Simulation summary

| Crystal | Space group | Theory | Remark | Highest Γ-point phonon frequency [cm-1] |
|---|---|---|---|---|
| CaNiSiGe2 | I4mm | MACE-MPA-0 (machine-learned potential) | without LO-TO splitting | 311 |